DFT results

- YAG (Y3Al5O12), interstitial magnesium (Mg_i): DD-RSH-CAM (remark: a lower state may be missing; a less sure level; this method missed its lab check on levels) ZPL position for hole capture by a center of charge +1 6.88 eV, relaxation energy for hole capture in charge state +1 1.04 eV, mean phonon energy E_ph for capture of a hole by the +1 charge state 63 meV, lower limit of the Huang-Rhys parameter for hole capture at q = +1 16.6, classical hole capture barrier (q = +1) 8.21 eV, PL band maximum ħω_max for radiative capture of a VBM hole in charge state +1 5.84 eV
- amorphous SiO2 structure of typical density obtained via bond-switching moves, one CO2 molecule: r2SCAN on r2SCAN+rVV10 geometries (remark: not checked against measurements; the glass is a bond-switching model) solution energy E_sol at the lowest-energy site (gas-phase reference, negative = bound, median over 5 simulation cells) -0.22 eV
- diamond (carbon), substitutional erbium, charge -1, no free-carrier scattering, 1e20 defects/cm³: PBEsol (partly with r2SCAN force constants) + T-matrix and Boltzmann transport (remark: the same calculation in r2SCAN missed its lab check on dopants that give free carriers; from a small supercell, whose images affect the defect strongly) κ_ph at 300 K for a 20 nm phonon-boundary scattering length 60.2 W/mK, κ_ph at 300 K for a 100 nm phonon-boundary scattering length 151 W/mK, κ_ph at 300 K for a 1000 nm phonon-boundary scattering length 270 W/mK
- pair of neutral H and C atoms in vacuum, lowest potential curve found, separated-atom asymptote set to zero: scalar-relativistic r2SCAN (remark: not checked against measurements) interaction energy at a separation of 0.05 Å 1333.6 eV, interaction energy at a separation of 0.07 Å 867.3 eV, interaction energy at a separation of 0.1 Å 535.3 eV, interaction energy at a separation of 0.125 Å 390.1 eV, interaction energy at a separation of 0.15 Å 298.2 eV, interaction energy at a separation of 0.2 Å 189.9 eV
- phosphorus-doped 4H-SiC (P6_3mc) with [P_Si] = 3.8×10²⁰ cm⁻³ (0.781% of that sublattice), uncharged dopants in a regular array, each on a quasi-cubic site next to 4 carbon atoms, r2SCAN lattice as before doping, 3m symmetry at the dopant, SOC ignored: LAK on r2SCAN geometries (remark: not checked against measurements; another form is close in energy, and other methods may prefer it) rigid-band Fermi level above the CBM of the pristine host at the same electron density 0.207 eV, Fermi-level DOS of the undoped crystal in the rigid-band approximation (RBA) at the same electron density n 4e+21 per eV per cm³
- dissociative attachment of a free electron to InH2Cl (gas phase, products InH2⁻ and Cl): r2SCAN-D4//ωB97X-D3(BJ) (remark: not checked against measurements) 0 K thermochemical limit for the reaction 2.86 eV
- gas-phase dissociative ionization e⁻ + tBuCl → tBu⁺ + Cl + 2 e⁻, parent molecule: tert-butyl chloride: ωB97M-V//ωB97X-D3(BJ) 0 K thermochemical limit for the reaction 10.22 eV
- CH3CH2CH2CH3 on Al-terminated θ-CuAl2(001): rev-vdW-DF2 ΔZPE_ads 0 eV, Bader charge on the adsorbate (net) -0.08 e, ΔΦ upon adsorption (1 adsorbate per 1.46 nm²) -0.12 eV, highest harmonic vibrational frequency of the adsorbate 3000 cm^-1
- pristine (001) facet of C54-type TiSi2, Si atom (bonded to 3 C and Cl) of intact adsorbed SiMe3Cl, at a coverage of 0.64/nm²: RPBE ΔSCF on r2SCAN+rVV10 geometries (remark: not checked against measurements; the thin slab distorts; the surface is metastable, as it has a lower form; at best metastable, as a reacted form is lower) Si 2p3/2 CLS (reference: Si bonded to 3 C and Cl in gaseous SiMe3Cl, adsorbate-free surface WF added) -1.15 eV
- the hcp Ru(0001) / about 15 Å of melt-quenched TiN / hcp Ru(0001) junction, the lowest in energy of 3 small samples, listed from the bottom up, close-packed rows parallel: r2SCAN (remark: a learned potential made the glass) lower ruthenium net Bader charge per unit area -0.5 e/nm², net Bader charge of the TiN normalised by interface area 3.3 e/nm², net Bader charge of the upper Ru normalised to interface area -2.8 e/nm²
- gas-phase dissociative electron attachment e⁻ + Zn(allyl)2 → Zn(allyl)⁻ + allyl: r2SCAN-D4//ωB97X-D3(BJ) (remark: not checked against measurements) 0 K thermochemical limit for the reaction 0.93 eV
- amorphous In-Ga-Zn oxide (In:Ga:Zn = 3:1:2), O atom (bonded to 3 In and 1 Zn; 2.84 Å from the defect) at an O vacancy (charge +2; the missing O was bonded to 1 In and 2 Zn; nearest metals Zn at 2.2 Å, In at 2.6 Å, Zn at 2.9 Å, Zn at 3.2 Å and In at 3.2 Å): HSE06 on r2SCAN geometries (remark: such values missed their lab check; a learned potential made the glass) C_Q (e²qQ/h) of ¹⁷O 3.56 MHz
- amorphous AlF3 model, top Al atom (originally bonded to 5 F) carrying 1 acac (the surface has 1 F fewer), 1.39 nm² surface cell: r2SCAN+rVV10 (remark: one site of one small amorphous model) net Bader charge on the Al atom 2.64 e, total net charge on the ligands (Bader) -0.83 e, Δz(Al), outward positive 0.14 Å, shortest surface bond of the Al atom 1.81 Å, number of remaining Al–surface bonds 4
- diamond cubic Si, substitutional chromium dopant (Cr_Si), charge -1, spin 3/2, about C3v symmetry, nucleus: Si with 4 Si at 2.33 to 2.36 Å, 4.01 Å from the atom with the most spin, mean of 3 alike: HSE06 Voronoi spin population of the atom 0.017 electrons, s-projected spin magnetization within the atom's PAW sphere 0.004 electrons, spin-up minus spin-down p occupation in the atom's PAW sphere 0.008 electrons, N_d↑ − N_d↓ in the atom's PAW sphere -0.001 electrons
- gas-phase dissociative ionization e⁻ + Mo(NtBu)F → Mo(NtBu) + F⁺ + 2 e⁻: B2GP-PLYP-D3(BJ)//ωB97X-D3(BJ) (remark: not checked against measurements; a ground state's spin is unsure; spin-contaminated) 0 K thermochemical limit for the reaction 23.60 eV
- Ru (0001), bare, reaction RuO4 → RuO3* + O* at a full inhibitor layer of trimethylamine (bound by NMe3 → C3H8N* + ½ H2; 3.2 per nm²), 1.57 nm² supercell: r2SCAN+rVV10 (remark: not checked against measurements) reaction energy from the separated reactants to the adsorbed products -4.92 eV